crystal & space group & system & functional & remark & result \\
\hline
CaLaCo4P4 & P4/mmm & neutral La-on-Co antisite, 40-atom cell, from the pure elements & r²SCAN & - & formation enthalpy 3.81 eV \\
monoclinic Ag$_{2}$InGaGeO$_{6}$ & C2 & - & LDA & doubtful: it includes the strain energy of another functional's geometry & formation energy -1.47 eV per atom \\
orthorhombic ZrNb$_{2}$Ti$_{3}$Ge$_{2}$Si & Amm2 & - & PBEsol & - & cell volume per atom 16.4 Å³ per atom \\
tetragonal Mg$_{4}$In$_{4}$Sn & I4/mmm & neutral Sn self-interstitial, 27-atom supercell, referenced to the pure elements & r2SCAN+rVV10 & - & formation enthalpy 2.25 eV \\
tetragonal BaRh$_{4}$Sn$_{6}$ & I$\bar{4}$2m & (0 0 1) slab, 9.6 Å thick film & HSE06 & - & computed E$_{gap}$ 0.00 eV \\
monoclinic ordered Sc$_{4}$PTe$_{0.5}$Se$_{0.5}$S$_{2}$ & C2/m & - & SOGGA & doubtful: it includes the strain energy of another functional's geometry & E$_{mix}$ (ref. Sc$_{4}$PSeS$_{2}$ and Sc$_{4}$PTeS$_{2}$, both Imma) -14.27 meV/atom \\
tetragonal ThCuAsO & P4/nmm & (1 0 0) slab, 3.9 Å thick film & MACE-MPA-0 (machine-learned potential) & - & surface energy σ 0.90 J m⁻² \\
Mg$_{2}$Ag$_{2}$In & - & (100)-oriented slab, thickness: approx. 8 Å, indexing: ordered cell, substitution: Cu for outermost Ag & PBEsol & doubtful & D(E) averaged from about 0.2 eV below to about 0.2 eV above E$_{F}$ 0.374 states/eV per atom \\